First-principles data

Crystal, Symmetry, Case, Functional, Remark, Magnetic moment per atom [μB/atom], experiment
hexagonal FeCo7 (11-20), "P-6m2, hexagonal", 4.9 Å thick film, HISS, -, 2.12, -
monoclinic CoNi, "C2/m, monoclinic", -, GGA-PBEsol, -, 1.15, "CoNi (Fm-3m): saturation moment per atom = 1.2 μB (extrapolated to 0 K and infinite field, magnetic induction)"
orthorhombic Ni2Co5CuAl8, "Amm2, orthorhombic", -, r²SCAN, -, 0.24, -
tetragonal UNi2As2, "P4/nmm, tetragonal", -, BEEF-vdW, -, 0.48, -
tetragonal FeRh4ZnSn2, "P4/mmm, tetragonal", -, BEEF-vdW, -, 0.49, -
L21 TiMn2Al, -, -, TM, doubtful, 0.75, -
SmCd2, -, "(10-10) film, about 9 Å thick, with Li for the outermost Cd", PBEsol+U+SOC, -, 2.10, -
rhombohedral Ni4Zn (10-11), "R-3m, rhombohedral", 6.5 Å thick film, r²SCAN, -, 0.53, -
tetragonal Fe4Pd4Ni (110), "I4/mmm, tetragonal", 11.4 Å thick film, GGA-PBEsol, -, 1.56, -
tetragonal VRu3Si2 (110), "P4/mmm, tetragonal", 8.2 Å thick film, r²SCAN, -, 0.05, -
Co3PtNi2, -, "(100)-oriented film, ~11 Å thick, indexed on the ordered crystal's axes", BEEF-vdW, -, 1.16, -
tetragonal Fe2Pd3Au (110), "P4/mmm, tetragonal", 5.8 Å thick film, LDA, -, 1.21, -